{"formula": "Si(100)-(2×1) surface with two H per dimer (one on each atom) versus an amorphous SiO₂ surface with 4.1 OH sites per nm²", "case": "initial uptake of (tert-butyl)phosphine with no inhibitor, at 10 Pa precursor", "xc": "transition-state theory on optB88-vdW//r²SCAN+rVV10 (no better than guessing on published processes)", "remark": "r2SCAN+rVV10 missed its lab check on sticking probabilities; first steps on ideal surfaces, not a film's selectivity; one patch of a glass that a learned potential made; the limits are for a further step that takes 1 s or no time; the slab has a lower form; this approach missed its lab check on selectivity; uptake on SiO2 may be too low", "lower-bound log10 uptake selectivity (rate on H-terminated Si over rate on SiO₂) at 400 °C": 4.7, "lower-bound log10 uptake selectivity (rate on H-terminated Si over rate on SiO₂) at 500 °C": 2.5, "lower-bound log10 uptake selectivity (rate on H-terminated Si over rate on SiO₂) at 600 °C": 2.9, "upper bound on log₁₀[r_uptake(H-terminated Si)/r_uptake(SiO₂)] at T = 400 °C": 9.1, "upper bound on log₁₀[r_uptake(H-terminated Si)/r_uptake(SiO₂)] at T = 500 °C": 8.1, "upper bound on log₁₀[r_uptake(H-terminated Si)/r_uptake(SiO₂)] at T = 600 °C": 7.3}